Density, by material and method

antifluorite Li2Se (Fm-3m)
- calculated, vdW-DF3-opt2: 2.91 g/cm³
- calculated, HSE06: 2.89 g/cm³
- calculated, r2SCAN: 2.88 g/cm³
- calculated, PBEsol: 2.933 g/cm³
- calculated, PBE: 2.848 g/cm³
- experiment: 2.83 g/cm³ (fluorite, X-ray)
- experiment: 2.91 g/cm³

low-cristobalite GaPO4
- calculated, r2SCAN: 3.27 g/cm³
- calculated, r2SCAN+D4: 3.41 g/cm³
- calculated, HSE06: 3.07 g/cm³
- calculated, PBEsol: 3.195 g/cm³
- calculated, LDA: 3.436 g/cm³
- experiment: 3.26 g/cm³ (orthorhombic (pseudotetragonal), metastable modification, X-ray density)

MgCrO4·5H2O (P-1)
- calculated, r2SCAN+rVV10: 2.08 g/cm³
- experiment: 1.954 g/cm³ (triclinic)

LiNdP4O12 (C2/c)
- calculated, r2SCAN: 3.38 g/cm³
- experiment: 3.43 g/cm³ (monoclinic, from lattice constants)
- experiment: 3.4 g/cm³ (monoclinic)
- experiment: 3.39 g/cm³ (monoclinic, from lattice constants)

As2Se3 (P21/c)
- calculated, HSE06+D3: 5.42 g/cm³
- calculated, PBE+D3(BJ): 5.338 g/cm³
- experiment: 4.85 g/cm³ (monoclinic, single crystal, 293 K)

KBH4 (F-43m)
- calculated, r2SCAN: 1.07 g/cm³
- calculated, PBEsol: 1.11 g/cm³
- calculated, r2SCAN+rVV10: 1.1 g/cm³
- experiment: 1.178 g/cm³ (cubic)

cubic Cs3Sb (Fm-3m)
- calculated, PBEsol: 4.673 g/cm³
- calculated, HSE06+D3: 4.87 g/cm³
- calculated, HSE06: 4.36 g/cm³
- calculated, PBE: 4.231 g/cm³
- calculated, r2SCAN: 4.41 g/cm³
- experiment: 4.4 g/cm³ (cubic)

CaB2O4 (Pna21)
- calculated, r2SCAN: 3.36 g/cm³
- experiment: 3.052 g/cm³ (III, high-pressure form)